Calculated properties

Q: What does r2SCAN+rVV10 give for PbBiSe₂F [Pnma]?
A: The ρ_calc is 7.51 g/cm^3, the decomposition energy ΔE_d (compound minus competing phases) is 64 meV per atom and the cohesive energy (E_coh) is 3.46 eV atom⁻¹.